| Formula | Symmetry | Case | Functional | Remark | Common logarithm of the permeability coefficient in atoms per metre per second at 100 °C | Common logarithm of the permeability coefficient in atoms per metre per second at 400 °C | Common logarithm of the permeability coefficient in atoms per metre per second at 800 °C |
|---|---|---|---|---|---|---|---|
| rhodium monosilicide | Pnma | Cl diffusing interstitially, at rest Cl takes a site of Si and pushes that atom out, in the fastest direction, along [010], under 1 bar each of HCl and H2, as if the solution stayed dilute and no compound formed | r2SCAN + harmonic transition-state theory | not checked against measurements; the small cell strains the saddle, raising its energy; one hop wasn't confirmed by a DFT saddle, so a barrier may be higher | -79.7 | -36.5 | -16.4 |
| TiTaN2 | I41/amd | O migration by the interstitial mechanism, on the way O takes a site of N and pushes that atom out, in the fastest direction, along [001], under 1 bar each of H2O and H2, as if the solution stayed dilute and no compound formed | PBEsol + harmonic transition-state theory on rescaled r2SCAN geometries and vibrations | not checked against measurements; the real crystal is probably full of vacancies, unlike this ideal one; one saddle of the network is mostly a move of host atoms, with an assumed prefactor | -53.3 | -20.5 | -5.3 |
| Co1 Ti1 | Pm-3m | C diffusing interstitially, under 1 bar each of CH4 and H2, as if the solution stayed dilute and no compound formed | r2SCAN + harmonic transition-state theory | not checked against measurements; run without spin, though r2SCAN and PBEsol would make the crystal ferromagnetic; the whole cell distorts at a saddle, so it may depend much on the cell's size; reaching this path from the most stable site may cost more; beyond the dilute limit, so only a formal value | 16.0 | 21.7 | 24.6 |
| elemental ruthenium | P63/mmc | S diffusing interstitially, in the fastest direction, within the (001) plane, under 1 bar each of H2S and H2, as if the solution stayed dilute and no compound formed | r2SCAN + harmonic transition-state theory | not checked against measurements; the small cell strains the interstitial, raising its energy; the small cell strains the saddle, raising its energy | -48.9 | -18.3 | -4.1 |